compound	symmetry	system	functional	remark	result
Co(acac)2* + O* → Co(acac)* + CH3C(O)2CHC(CH3)O* on Co(0001)	-	acac: acetylacetonate	optB88-vdW//rev-vdW-DF2	the same calculation in rev-vdW-DF2 missed its lab check; only an estimate, as no saddle converged	activation barrier from the separately adsorbed reactants 2.64 eV
zincblende gallium arsenide	F-43m, #216	nitrogen at an interstitial site (N_i), total magnetization (μB): 1 for q = 0, 0 for q = -1	HISS + one-dimensional multiphonon theory with HSE06 coupling	from an extrapolated curve; such values missed their lab check badly, and real capture can be far faster	direct multiphonon capture cross-section at 300 K (electron capture at charge 0) 3.7e-16 cm²
the reaction Al(C2H5)2* + NiCl2* → Al(C2H5)2Cl* + NiCl* on Al-terminated Ni2Al3(10-11)	-	-	r2SCAN+rVV10//rev-vdW-DF2	this method puts whole depositions too far uphill	reaction energy (each species adsorbed separately) 0.15 eV
gas-phase dissociative ionization e⁻ + Ru(MeCp)H → Ru(MeCp)⁺ + H + 2 e⁻	-	-	CCSD(T)//ωB97X-D3(BJ)	not checked against measurements; some of this molecule's thresholds have a large triples correction	thermochemical threshold energy at 0 K 8.82 eV
Cl replacing O in the TiN(001) / a-HfO2 / TiN(001) stack	-	interface 1, 2.4 Å from the electrode's outermost plane, site bonded to 2 Hf and 1 Ti, 8.6×10¹³ /cm²	r2SCAN	one site in one model; includes a wider rearrangement of the stack; only its sign was checked against measurements	shift of the electron barrier (positive if the effective work function rises) -0.10 eV
breaking of the Sc-O bond by HF(aq) in scandium silicate modeled as the cluster Sc(OH)2(H2O)-OSi(OH)3	-	3 additional explicit H₂O, etchant at 1 mol L⁻¹, path starting with binding of the new group at the metal center	ωB97M-V/C-PCM//B3LYP-D4	this method missed its lab check; the metal has fewer neighbors than in many solids, so may react far more easily than its film; the metal may hold too few waters; ωB97M-V's barriers on metals are below measured ones; forms with a further bridge, which can be much lower, were left out	Gibbs energy barrier at 25 °C (largest rise from the reactants or any minimum reached first) 55.0 kJ/mol; log10 of the Eyring rate per bond in s⁻¹ (25 °C, 1 mol/L of etchant) 3.2
Ni36Al54O10 in the amorphous state	-	melt-and-quench structure, atoms held fixed	LDA + Kubo-Greenwood on PBEsol geometries	the same calculation in r2SCAN missed its lab check on glasses; its elements have begun to separate, so it may depend on the cell's size; a learned potential made the glass	residual resistivity 156 μΩ cm
α-AlF3(01-12) at its sixfold site	-	reaction Al* + F* + HCOOH(g) → Al(HCOO)* + HF(g) at a top Al atom (originally bonded to 6 F), 1.92 nm² cell	rev-vdW-DF2//r2SCAN+rVV10	not checked against measurements	reaction energy of the ligand's uptake -0.97 eV
rhombohedral bismuth selenide	-	bismuth-site indium (In_Bi)	r2SCAN+rVV10 with HSE06 band edges	a further charge may be stable; this method missed its lab check	only stable charge 0.00 e
hydroxylated (111) surface of bixbyite-type Y2O3 with a bridging OH coverage of 3.1 nm⁻²	-	Ti atom (in Cl3Ti; bonded to 3 Cl, and to 2 O of the surface) of the adsorbed product of the step O-H* + TiCl4 → O-TiCl3* + HCl, areal coverage of 0.52 per square nanometer	r2SCAN on r2SCAN+rVV10 geometries	the product may have lower forms	Bader charge of Ti (ground state) 2.07 e
Sc in place of one Si atom 2.6 Å below the Si-terminated MnP-type RhSi(011) surface	-	axes b < a < c	rev-vdW-DF2	this method missed its lab check on pure metals	substitution energy (Sc taken from solid Sc, Si returned to solid Si) 0.09 eV; segregation energy (from the like site 4.2 Å deep, negative if this site is favored) -0.84 eV
Al(N(CH3)2)2(iPr-amd) adsorbed on Al/Cu-terminated θ-CuAl2(101)	-	iPr-amd: N,N'-diisopropylacetamidinate	rev-vdW-DF2	-	longest C-N bond length within the adsorbate 1.49 Å
hydroxylated anatase TiO2(001) surface (4.7 terminal OH/nm²)	-	C atom (in C12H21O2Ti; bonded to 3 C and Ti; one of 5 alike) of the adsorbed product of the step O-H* + Ti(C5Me5)(OMe)3 → O-Ti(C5Me5)(OMe)2* + MeOH, areal coverage of 0.78 per square nanometer	r2SCAN on r2SCAN+rVV10 geometries	the real surface's full reconstruction is left out; the product may have lower forms	Bader charge of C (ground state) -0.12 e; Bader charge of C (with the core hole, counting its charge) -1.26 e; adsorbate's gain of Bader electrons with the core hole (which overstates the charge transfer) 0.13; range of the initial-state C 1s shifts over the like atoms (highest less lowest) 0.25 eV
β-PbF2 (111) surface	-	reaction Pb* + 2 F* + 2 H2(g) → Pb vacancy + PbH2(g) + 2 HF(g) at a top Pb atom (originally bonded to 7 F), in-plane supercell area: 1.35 nm2	r2SCAN+rVV10	this method missed its lab check on which materials etch; may include a rearrangement of the surface; the vacancy's form may be peculiar to r2SCAN+rVV10	overall reaction energy per atom removed 5.03 eV
gas-phase oxidative addition of GeH4 to Pt(CH2CHCH2)2 to form PtH(CH2CHCH2)2(GeH3)	-	-	ωB97X-D3(BJ)	-	activation entropy at 298 K and 1 bar (from separated reactants, singlet path) -139.6 J/(mol K); zero-point contribution to the activation enthalpy (from separated reactants, singlet path) 4.8 kJ/mol
Zr(NEtMe)4 adsorbed on bare β-Si3N4(0001)	-	coverage 0.67 per nm², intact	HSE06-D3//r2SCAN+rVV10	not checked against measurements; partly dissociated, with a bond stretched by over 18%; the surface is metastable, as it has a lower form	adsorption energy (negative if bound) -8.78 eV
first-order saddle point on the gas-phase addition pathway from RuOF4 + H2S to Ru(OH)(SH)F4	-	along the triplet reaction coordinate	ωB97X-D3(BJ)	spin-contaminated	H-S distance (breaking bond) 1.53 Å; H-S Mayer bond order (breaking bond) 0.60; Ru-S distance (forming bond) 2.48 Å; Ru-S Mayer bond order (forming bond) 0.71; H-O distance (forming bond) 1.29 Å; H-O Mayer bond order (forming bond) 0.33
Ga-Zn-O in the amorphous phase (Ga:Zn at. ratio 5:1)	-	O atom (neighbours Ga at 1.79 Å (which has 4 O), Ga at 1.96 Å (5 O), Zn at 1.97 Å (4 O)), quenched structure 8, no defects, broadening of 1 eV, energy axis shifted so the ZnO peak matches experiment	r2SCAN with half a core hole	not checked against measurements; a learned potential made the glass	peak cross-section of the O K-edge absorption (1st of 3 peaks) 1.26 Mb; peak cross-section of the O K-edge absorption (2nd of 3 peaks) 0.88 Mb; peak cross-section of the O K-edge absorption (3rd of 3 peaks) 0.81 Mb
4H-silicon carbide	P63mc, #186	aluminum–scandium complex (Al_Si–Sc_Si), 4H polytype, charge -1, spin 1/2, on the hexagonal site of Si and the quasi-cubic site of Si, about Cs symmetry, nucleus: Si with 4 C at 1.83 to 1.88 Å, 1.83 Å from the atom with the most spin, mean of 2 alike	DD-PBE0 on HSE06 geometries	the isotropic part lacks core polarization	isotropic ²⁹Si hyperfine coupling a 26.3 MHz; axial ²⁹Si hyperfine coupling b (A∥ = a + 2b) 0.35 MHz
NO on the (111) face of rhodium precovered by N,N′-dimethylacetamidinate at 2.5 per nm²	-	1.57 nm² cell, Me-amd: N,N'-dimethylacetamidinate	RPBE//rev-vdW-DF2	the same calculation in rev-vdW-DF2 missed its lab check on clean surfaces; the clean surface's cell may differ in width	change in adsorption energy from the clean surface (positive if weaker) 0.00 eV
SiH2Cl2 adsorbed on zinc-blende ZnS(110) with a H2S layer of one per top Zn, 1/3 split into SH and H	-	molecular adsorption, coverage 0.82 nm⁻²	r2SCAN+rVV10	-	net Bader charge on the adsorbate -0.02 e; vacuum level shift on adsorption 0.14 eV
monolayer of WS2	-	one impact of a neutral 35 eV Ar atom, incident along the normal, aimed at a point 0.1 Å from the highest atom, which is S, on a line that passes 0.10 Å from S at the top and 1.73 Å from W 1.6 Å below the top, slab at 0 K, at the moment of the greatest force on the projectile	r2SCAN+rVV10 on r2SCAN geometries	not checked against measurements; one trajectory, not a mean	potential energy (relative to the slab at rest and the projectile far away) 16.93 eV
the reaction NH2* + O* → NH* + OH* on Ir(100)	-	-	rev-vdW-DF2	this method missed its lab check; a lower minimum lies just before the saddle	activation barrier from the separately adsorbed reactants 0.30 eV
HfSiO4	I41/amd	La on Hf's site next to Y on Hf's site, in its lowest form at each charge	HSE06	not checked against measurements	relaxation volume (charge 0) 27.2 Å³
MeOH adsorbed on α-quartz SiO2(0001) with 9.7 F per nm²	-	molecular adsorption, coverage 0.70 nm⁻²	r2SCAN+rVV10	not checked against measurements	adsorption energy (negative if bound) -0.48 eV
HfO2 (Pca2₁) doped with Sn at 6.25% of the cation sublattice	-	(001) film, 0% biaxial strain, Hf30Sn2O64 SQS cell, homogeneous polarization switching via the tetragonal phase	HSE06 on r2SCAN+rVV10 geometries	not checked against measurements	switching barrier 75.7 meV per formula unit
HfO2 in the polar orthorhombic Pca2_1 structure with N substituted on 1.56% and F on 1.56% of the anion sites	-	mechanically free Hf32O62NF cell, single-domain switching by way of Pbcm, oxygen traversing the cation layers	HSE06 on r2SCAN+rVV10 geometries	not checked against measurements	switching barrier 191.9 meV per formula unit
hexagonal lanthanum oxide	P-3m1, #164	interstitial sulfur (S_i) diffusion, path: the lowest for long-range travel within one plane, charge +2	r2SCAN	a rival form or path lies close; not checked against measurements	migration barrier at a hydrostatic volume change of -1.5% 1.458 eV; migration barrier at a hydrostatic volume change of +1.5% 1.250 eV; migration barrier at -2% biaxial strain in the (001) plane 1.311 eV; migration barrier at +2% biaxial strain in the (001) plane 1.340 eV; migration barrier at -1% strain under uniaxial stress along [100] in the most favourable orientation 1.401 eV; migration barrier at +1% strain under uniaxial stress along [100] in the most favourable orientation 1.305 eV
ordered In0.25Al0.75P	P-43m, #215	indium-site ruthenium (Ru_In), atomically ordered alloy	DD-RSH-CAM	-	distance from the Ru atom to its nearest neighbour, P (charge -2) 2.37 Å; displacement of the Ru atom from the lattice site (charge -2) 0.00 Å
amorphous In-Ga-Zn oxide (In:Ga:Zn = 1:2:1)	-	Zn atom (bonded to 5 O; 3.99 Å from the defect) at interstitial H (charge +1; as a hydroxyl; nearest metals Ga at 2.5 Å, Ga at 2.5 Å, Zn at 2.9 Å, In at 3.0 Å and In at 4.0 Å)	LAK on r2SCAN geometries	such values missed their lab check; a learned potential made the glass; includes a lasting rearrangement of the glass	quadrupole coupling C_Q of ⁶⁷Zn 15.3 MHz
gas-phase reaction Hf(MeCp)2(CH3)2 + cyclo[NHSiH2NHSiH2] → Hf(NHSiH2NHSiH2CH3)(MeCp)2(CH3)	-	second reactant: a molecular model of a silazane ring of two Si; surface modeled: silicon nitride	ωB97X-D3(BJ)	-	Hirshfeld charge on the Hf in the product 0.55 e; Hirshfeld charge on the Si at the reaction site in the product 0.36 e
alpha-Al2O3	R-3c	Zn on Al's site next to Zr on Al's site, charge +1, spin 1/2, about C1 symmetry, nucleus: Al with 6 O at 1.85 to 1.96 Å, 1.93 Å from the atom with the most spin	PBEsol on HSE06 geometries	-	quadrupole coupling eQVzz/h of ²⁷Al 2.98 MHz; net spin on the atom (in its Voronoi cell) -0.003 electrons